Calculated properties

With DFT-LDA, we obtain for Ca1 Y3 (P6₃/mmc, No. 194) (remark: doubtful: it includes the strain energy of another functional's geometry) a formation energy of 0.14 eV per atom.